Calculated properties

Formula; Space group; System; Theory; Remark; Result
cubic La2O3; -; substitutional boron on the oxygen site, atoms exchanged with reservoirs of the pure elements; r²SCAN with HSE06 band edges; not checked against measurements; "formation energy with the Fermi level at midgap 3.69 eV; most stable charge state with the Fermi level at midgap 4 e"
a-InZnO (In:Zn = 1:2); -; "O atom (neighbours Zn at 2.07 Å (which has 4 O), Zn at 2.12 Å (4 O), In at 2.16 Å (5 O), In at 2.20 Å (5 O); 3.0 Å from the defect) at an O vacancy holding one H (charge +1; as H on metal; the missing O was bonded to 1 In and 3 Zn; nearest metals Zn at 1.9 Å, Zn at 2.0 Å, In at 2.3 Å, Zn at 2.6 Å and Zn at 3.4 Å)"; HSE06 ΔSCF on r²SCAN geometries; "not checked against measurements; a learned potential made the glass; without the cell's charged background, about 0.2 eV higher per unit of positive charge"; core-electron binding energy shift ΔCEBE of O 1s from the O mean in the defect-free film -0.24 eV
amorphous In-Ga-Zn oxide (In:Ga:Zn = 1:1:2); -; "O atom (bonded to 1 Ga and 3 Zn; 3.10 Å from the defect) at an O vacancy (charge +2; the missing O was bonded to 2 Ga and 1 Zn; nearest metals Zn at 2.6 Å, Ga at 2.9 Å, Ga at 3.0 Å, Zn at 3.1 Å and Zn at 3.2 Å)"; LAK on r²SCAN geometries; "such values missed their lab check; a learned potential made the glass; includes a lasting rearrangement of the glass; the sign means little, as η is near 1"; ¹⁷O NMR quadrupolar coupling parameter C_Q 3.02 MHz
4H-SiC; P63mc; Cl on C's site next to Sc on Si's site, in its lowest form at each charge; hybrid DFT (HSE06); not checked against measurements; "hydrostatic strain-induced shift in formation energy for charge state q = 0 at ΔV/V = -1.5% 457 meV; hydrostatic strain-induced shift in formation energy for charge state q = 0 at ΔV/V = +1.5% -449 meV; strain-induced shift in formation energy under -2% in-plane biaxial strain on (001), charge state q = 0 1405 meV; strain-induced shift in formation energy under +2% in-plane biaxial strain on (001), charge state q = 0 -1440 meV; strain-induced shift in formation energy for the lowest-energy defect orientation, uniaxial stress along [100], -1% strain, q = 0 250 meV; strain-induced shift in formation energy for the lowest-energy defect orientation, uniaxial stress along [100], +1% strain, q = 0 -305 meV"
S at the Cu(111)/Mo(110) coincidence interface; -; areal solute density 1/1.11 nm⁻², commensurate 10:8 surface cells, θ = 5.3°, ε(Mo) = 0.3%, -1.7%; DFT (PBEsol); "the same calculation in r2SCAN missed its lab check; an idealized interface, with no sites tried inside the Mo; the conductor would break within itself first"; solute-induced change in the work of separation per solute atom in the Rice-Wang model, solute on the Cu side after fracture (negative = embrittling) -1.27 eV
Ru(acac)2(CO)2 adsorbed on Al-terminated RuAl(100) precovered with 2.5 CH3 per nm²; -; 1.61 nm² cell, acac: acetylacetonate; rev-vdW-DF2; this method missed its lab check on clean surfaces; "adsorbate binding energy (negative = attractive) -4.43 eV; change in adsorption energy relative to the clean surface (positive = weaker binding) 0.08 eV"
Al2Sc; Fd-3m; -; PBEsol on rescaled r²SCAN geometries; -; bulk density of states at the Fermi energy 0.627 states/(eV atom)
β-Ga2O3 (space group C2/m) doped with 1.6×10²¹ cm⁻³ V (4.17% substitution on the Ga sublattice); -; ordered neutral dopants, site CN = 6 (O neighbors), undoped-host lattice (r2SCAN), site sym. m, w/o SOC; TASK on r²SCAN geometries; not checked against measurements; "conduction band velocity renormalization v/v_undoped at the nominal Fermi level for one electron per dopant (corrected for Brillouin-zone folding) 0.89; spectral weight of the unfolded conduction band at the hypothetical EF for n = N_dopant 81 %; fraction of conduction-band weight on vanadium at the level one electron per dopant would fill to 9.4 %; fraction of the conduction band on the replaced host atom prior to doping, at the filling level for one electron per dopant 2.1 %"
P63mc ZnO containing 1.2×10²¹ cm⁻³ of Ge_Zn substitutional defects (2.78% of Zn sites); -; neutral dopants in a periodic supercell, lattice constants fixed at the undoped r2SCAN values, 3m site symmetry, without SOC; LAK on r²SCAN geometries; "not checked against measurements; another form is close in energy, and other methods may prefer it"; "penetration of the Fermi level into the rigid conduction band of the undoped host filled with as many electrons 1.645 eV; Fermi-level DOS of the undoped crystal in the rigid-band approximation (RBA) at the same electron density n 3.1e+21 per eV per cm³"
otherwise clean Si0.25Ge0.75(001)-2×1; -; band of the Si-Cl stretch of Cl bonded to Si (one mode per cell) at the reacting site before the step Cl* + H* → HCl(g) (at neighbouring atoms of two dimers in one row (Si-Cl and Si-H)), 2.5 nm² surface cell; rev-vdW-DF2; not checked against measurements; IR band intensity per simulation cell (electric field along the surface normal) 22 km/mol
amorphous multicomponent oxide with In, Ga and Zn cations in a mole ratio of 1:1:4; -; "Zn atom (bonded to 4 O; to 5 O without the defect; 2.47 Å from the defect) at an O vacancy (charge 0; the missing O was bonded to 2 Ga and 2 Zn; nearest metals Ga at 1.5 Å, Ga at 1.6 Å, Zn at 2.5 Å, Zn at 2.8 Å and Zn at 3.3 Å)"; HSE06 on r²SCAN geometries; "such values missed their lab check; a learned potential made the glass; includes a lasting rearrangement of the glass"; C_Q (e²qQ/h) of ⁶⁷Zn -15.0 MHz
T-phase (P4mm) BaTiO3 (001) layer between two grounded Pt (001) contacts; -; 17 cation planes thick, ending in BaO, fcc Pt strained to fit the film, abrupt single-domain model, with Sr in place of all the outermost cations at its top interface, at the bottom electrode; TASK on r²SCAN+rVV10 geometries; "the same calculation in r2SCAN+rVV10 missed its lab check; includes any change in the interface's bonding"; Φn(P away from electrode) − Φn(P toward electrode) -0.55 eV
(101) surface of α-cristobalite SiO2 with a single-silanol density of 4.9 nm⁻²; -; "Cl atom (in Cl3V; bonded to V; accepting an H bond from O; one of 2 alike) of the adsorbed product of the step O-H* + VCl4 → O-VCl3* + HCl, at a coverage of 0.61/nm²"; PBEsol ΔSCF on r²SCAN+rVV10 geometries; "not checked against measurements; the product may have lower forms"; Cl 2p3/2 XPS chemical shift referenced to the Cl atom bonded to H in the free HCl molecule -2.78 eV
CH3CHCH2 on η2-CuAl(001) with mixed Al/Cu termination (cell axes ordered b < c < a); -; -; detailed balance with unit sticking on rev-vdW-DF2; this method missed its lab check on binding energies; "log10(kd/s⁻¹) for desorption at 200 °C 4.5; log10(kd/s⁻¹) for desorption at 300 °C 6.8; log10(kd/s⁻¹) for desorption at 400 °C 8.3"
SiI4* → SiI3* + I* on the Si-terminated Mo5Si3(110) surface; -; -; rev-vdW-DF2; not checked against measurements; reaction energy at infinite separation of the adsorbed species -0.57 eV
bare (010) face of beta-Ga2O3; -; O atom (bonded to Mo, and to Ga of the surface) of intact adsorbed MoO2Cl2, at a coverage of 0.73/nm²; PBEsol ΔSCF on r²SCAN+rVV10 geometries; "its lab check passed, but had no case like this; the surface is metastable, as it has a lower form; at best metastable, as a reacted form is lower; less sure, as electrons probably drifted into a level that the hole pulls down"; "O 1s binding energy (referenced to the vacuum level of the adsorbate-free surface, calibrated to one measured line) 536.97 eV; O 1s binding energy shift relative to the substrate peak 0.55 eV"